First-principles data

With r²SCAN, we obtain for Zr2Be3O7(001) surface (P-421m, No. 113) a surface energy of 1.43 J/m2.

Calculations on Zn2MnTi3C (Fd-3m, No. 227) with r²SCAN yield a density of 5.87 g/cm³, an energy above competing phases of 24 meV/atom, a cohesive energy of 4.43 eV/atom and a states at Fermi level of 0.57 per eV per atom.

Calculations on Sc2I2Br (C2/m, No. 12) with r²SCAN+D4 yield a shear modulus of 10 GPa and a Young's modulus of 24 GPa.

With r²SCAN, we obtain for IrCoTi4 (P3m1, No. 156) a density of 8.17 g/cm³, an energy above competing phases of 79 meV/atom, a cohesive energy of 5.56 eV/atom and a states at Fermi level of 0.72 per eV per atom.

With r²SCAN+rVV10, we obtain for YCrS3 (Pnma) a shear modulus of 50 GPa and a Young's modulus of 127 GPa.

With r²SCAN+rVV10, we obtain for Sn3CaTe4 (Pm-3m, No. 221) a volume of 32.0 Å³/atom.

Calculations on Nb2N3 (Immm, No. 71) with r²SCAN yield a density of 6.28 g/cm³, an energy above competing phases of 28 meV/atom, a cohesive energy of 6.56 eV/atom and a states at Fermi level of 0.26 per eV per atom.

With r²SCAN, we obtain for MnMo2W2 (C2/m, No. 12) a magnetic moment of 0.00 μB/atom.